With r²SCAN, we obtain for scheelite-type calcium tungstate a net magnetic moment μ of 0.00 μB per atom.

Calculations on the (100) surface of Pt2Bi5 [C2/c] with r²SCAN+rVV10 yield a workfunction of 4.25 eV.

Calculations on orthorhombic silver antimony selenide (AgSbSe<sub>2</sub>) [Pnma] with r²SCAN+rVV10 yield a net magnetic moment μ of 0.00 μB per atom.

Calculations on the (20-1) surface of monoclinic Ca<sub>3</sub>PdGe<sub>3</sub> [C2/m] with r²SCAN yield an adsorption energy of the undissociated H<sub>2</sub> molecule with the r²SCAN meta-GGA of -0.10 eV.

With RPBE, we obtain for the (10-1) surface of Rh7Te10 [P-1] (slab: large) an oxygen adsorption energy calculated with the RPBE functional of 1.66 eV.

With r²SCAN, we obtain for wurtz-kesterite Li<sub>2</sub>ZnSnS<sub>4</sub> a dimensionless Fröhlich parameter α (electrons) of 0.95, a large electron polaron binding energy of 41.8 meV, a phonon-renormalised electron mass (Fröhlich polaron) of 0.518 mₑ, a Fröhlich coupling constant for holes of 1.57, a large hole polaron binding energy of 70.3 meV and an ε<sub>∞</sub> (polaron model input) of 4.64.

Calculations on the (010) surface of orthorhombic Sc<sub>6</sub>Co<sub>5</sub> [Immm] with r²SCAN yield a workfunction of 3.06 eV.

Calculations on trigonal Y<sub>3</sub>BiTe<sub>2</sub> [P-3m1] with r²SCAN+rVV10 yield a crystallographic density D<sub>x</sub> of 6.82 g/cc, an E<sub>hull</sub> (compound itself excluded from the hull) of 19 meV/atom, an atomisation energy per atom of 4.85 eV/atom and a DOS(E<sub>F</sub>) of 0.48 per eV per atom.

Calculations on monoclinic YNi<sub>3</sub>ZnAl [P2/m] with r²SCAN yield a crystallographic density D<sub>x</sub> of 6.81 g/cc, an E<sub>hull</sub> (compound itself excluded from the hull) of 17 meV/atom, an atomisation energy per atom of 4.34 eV/atom and a DOS(E<sub>F</sub>) of 0.58 per eV per atom.

Calculations on La3Sb2Te [Immm] with r²SCAN+rVV10 yield a crystallographic density D<sub>x</sub> of 6.33 g/cc, an E<sub>hull</sub> (compound itself excluded from the hull) of -4 meV/atom, an atomisation energy per atom of 5.14 eV/atom and a DOS(E<sub>F</sub>) of 0.35 per eV per atom.

With revTPSS, we obtain for trigonal FeCo<sub>5</sub> [P-3m1] a net magnetic moment μ of 1.93 μB per atom.

With r²SCAN+U+rVV10, we obtain for Cr2TeO6 [P42/mnm] a bulk modulus of 228 GPa.

With r²SCAN, we obtain for CaY2Mg5 [Cmmm] a net magnetic moment μ of 0.00 μB per atom.

With r²SCAN+rVV10, we obtain for orthorhombic Mg<sub>2</sub>ZnTe<sub>3</sub> [Cmc2<sub>1</sub>] a crystallographic density D<sub>x</sub> of 4.35 g/cc, an E<sub>hull</sub> (compound itself excluded from the hull) of 13 meV/atom and an atomisation energy per atom of 2.97 eV/atom.

With r²SCAN, we obtain for the (010) surface of orthorhombic Sr<sub>4</sub>CoNbO<sub>8</sub> [Cmmm] (NSP calculation) a surface energy σ of 0.75 J m-2.

Calculations on tetragonal NaInAl<sub>2</sub>Te<sub>4</sub> [I422] with r²SCAN+rVV10 yield a crystallographic density D<sub>x</sub> of 4.95 g/cc, an E<sub>hull</sub> (compound itself excluded from the hull) of 17 meV/atom and an atomisation energy per atom of 3.29 eV/atom.

With r²SCAN, we obtain for orthorhombic Cd<sub>2</sub>In<sub>2</sub>O<sub>5</sub> [Ima2] an average volume per atom of 13.7 Å3/atom.

Calculations on orthorhombic YGaN<sub>2</sub> [Pmc2<sub>1</sub>] with HSE06 with spin-orbit coupling where it matters, over all directions yield an effective mass of electrons of 0.26 mₑ.

Calculations on Sc4TlS2 [Cmcm] with r²SCAN yield a rigidity modulus of 47 GPa and an E of 120 GPa.

With PET-MAD, on structures that it relaxed and DFT didn't, we obtain for the (100) surface of cubic GaTa<sub>4</sub>Te<sub>4</sub>Se<sub>4</sub> [F-43m] (remark: on (100), O next to Ta, H to Te) a H<sub>2</sub>O dissociation barrier starting from the gas-phase molecule, with energies and relaxed structures from a machine-learned interatomic potential of 0.56 eV, a H<sub>2</sub>O dissociation barrier from the adsorbed state, with energies and relaxed structures from a machine-learned interatomic potential of 1.33 eV, a MLIP transition-state energy for H<sub>2</sub>O dissociation on MLIP-relaxed structures of 0.56 eV and an E<sub>ads</sub>(dissociated H<sub>2</sub>O, adjacent fragments, MLIP//MLIP) of -0.13 eV.

Calculations on interstitial F in Pd7B3 [P63mc] with r²SCAN (remark: with the framework broken) yield a F binding energy (one added atom) of 0.32 eV.

Calculations on monoclinic Ge<sub>2</sub>SiSe<sub>6</sub> [C2/c] with DD-r²SCANH with spin-orbit coupling yield a calculated bandgap of 2.43 eV.

With r²SCAN+rVV10, we obtain for Cd3ZnO4 [Pmn21] a rigidity modulus of 19 GPa and an E of 53 GPa.

Calculations on monoclinic Cu<sub>2</sub>CdSnSeS<sub>3</sub> [Cm] with r²SCAN yield a calculated bandgap of 0.22 eV.